Computed values

solid Cu4(C6H6F9O3P)4(O2CCF3)4 (C6H6F9O3P has SMILES FC(F)(F)COP(OCC(F)(F)F)OCC(F)(F)F), molecular crystal, SG C2/c, 2 f.u./primitive cell, disordered structure treated as ordered
functional: rev-vdW-DF2
mean Cu-O bond length: 2.075 Å
mean Cu-P bond length: 2.108 Å
shortest intermolecular F-H contact: 2.46 Å
shortest intermolecular O-H contact: 2.58 Å
shortest intermolecular F-F contact: 2.87 Å